Simulation summary

At the optB86b-vdW level, ZrSiTe (P4/nmm) shows a crystal density of 6.34 g/cm^3 and a DOS at the Fermi level of 0.13 per eV per atom. As measured, it has a density of 6.309 g/cm³ (tetragonal, X-ray density from lattice parameters).

At the r²SCAN+rVV10 level, antifluorite Rb2O shows a crystal density of 4.14 g/cm^3, a decomposition energy ΔEd (compound minus competing phases) of -153 meV per atom and an E_coh per atom of 2.63 eV atom⁻¹. Measurements on Rb2O (Fm-3m) find a density of 4 g/cm³ and a cohesive energy of 2.56 eV per atom (atomization enthalpy at 298 K, from measured heats, thermochemical cycle).

According to r2SCAN, Ca2B2O5 (P21/c, No. 14) has a crystal density of 2.83 g/cm^3, a decomposition energy ΔEd (compound minus competing phases) of 5 meV per atom and an E_coh per atom of 6.48 eV atom⁻¹. As measured, it has a density of 2.85 g/cm³.

According to r2SCAN, Pb3TiO6 (R3, No. 146) has a crystal density of 9.22 g/cm^3 and an E_coh per atom of 4.79 eV atom⁻¹.

According to r²SCAN+rVV10, AgI (P-6m2, No. 187) has a crystal density of 6.75 g/cm^3, a decomposition energy ΔEd (compound minus competing phases) of 135 meV per atom and an E_coh per atom of 2.44 eV atom⁻¹. In the lab, AgI (iodargyrite, P63mc) shows a density of 5.69 g/cm³ (measured specific gravity). In the lab, AgI (phase not stated) shows a cohesive energy of 109 kcal/mol (four-coordinate structure).

At the r2SCAN level, I2O5 (C2, No. 5) shows a crystal density of 5.20 g/cm^3 and an E_coh per atom of 2.57 eV atom⁻¹. In experiments on I2O5 (P21/c), the density is 4.98 g/cm³ (298 K).

According to LDA, LiTaNbS4 (P2/m, No. 10) has a crystal density of 5.76 g/cm^3 and a DOS at the Fermi level of 0.42 per eV per atom.

At the r2SCAN level, rosiaite-type SrSb2O6 shows a crystal density of 5.42 g/cm^3, a decomposition energy ΔEd (compound minus competing phases) of -104 meV per atom and an E_coh per atom of 4.74 eV atom⁻¹.

According to r2SCAN, InNbO3 (Fd-3m, No. 227) has a crystal density of 5.74 g/cm^3, a decomposition energy ΔEd (compound minus competing phases) of 69 meV per atom, an E_coh per atom of 5.75 eV atom⁻¹ and a DOS at the Fermi level of 0.05 per eV per atom.

According to r2SCAN, CaIr3BeB (P-6m2, No. 187) has a crystal density of 12.86 g/cm^3, a decomposition energy ΔEd (compound minus competing phases) of 75 meV per atom, an E_coh per atom of 6.15 eV atom⁻¹ and a DOS at the Fermi level of 0.30 per eV per atom.

At the r2SCAN level, Ta3AsTe3 (P63/m, No. 176) shows a crystal density of 9.94 g/cm^3, a decomposition energy ΔEd (compound minus competing phases) of 28 meV per atom, an E_coh per atom of 5.25 eV atom⁻¹ and a DOS at the Fermi level of 0.23 per eV per atom.

At the r²SCAN+rVV10 level, 6R-PbI2 (R-3m) shows a crystal density of 5.99 g/cm^3, a decomposition energy ΔEd (compound minus competing phases) of -731 meV per atom and an E_coh per atom of 2.73 eV atom⁻¹. Experimentally, PbI2 (P-3m1) has a density of 6.2 g/cm³ (300 K) and a cohesive energy of 1.97 eV per atom.